- clean Mo(110), surface Mo atom (bonded to 10 Mo, and to N and Mo of the adsorbate; 0.1 Å above the adsorbate-free surface's top heavy atom; one of 2 alike) beside intact adsorbed Mo(NMe2)4, coverage 0.89 per nm²: r²SCAN on r²SCAN+rVV10 geometries (remark: partly dissociated, with a bond stretched by over 18%) Bader atomic charge q(Mo) in the electronic ground state 0.25 e, Bader charge of Mo with the core hole (hole charge included) -0.22 e, max–min spread in initial-state Mo 3d5/2 chemical shifts among like atoms 0.14 eV
- interstitial Mo in amorphous Al2SiO5, charge +2, mean over cells: r²SCAN (remark: a learned potential made the glass) Bader atomic charge of Mo at the TS of the hop 1.40 e, total spin moment at the transition state (TS) of the hop 4 Bohr magnetons, nearest-neighbor distance of Mo at the transition state of migration 2.08 Å, E_strain of the glass (transition state of migration) 3.68 eV
- ruthenium monosilicide (No. 221), Mo_Si defect: r²SCAN QTAIM atomic charge q(Mo) 0.84 e, local magnetic moment on Mo 1.33 Bohr magnetons, relaxation volume 6.0 Å^3, closest Mo-Ru contact 2.59 Å, closest Mo-Si contact 2.90 Å
- clean In0.5Ga0.5As(110) surface, Mo atom (bonded to 2 O and 2 Cl, and to As of the surface) of intact adsorbed MoO2Cl2, coverage 0.69 per nm²: r²SCAN on r²SCAN+rVV10 geometries (remark: the alloy is an ordered stand-in; less sure, as electrons probably drifted into a level that the hole pulls down) Bader charge of Mo with the core hole (hole charge included) 1.87 e, gain in QTAIM electron population of the adsorbate due to the core hole (exaggerates the charge transfer) 0.84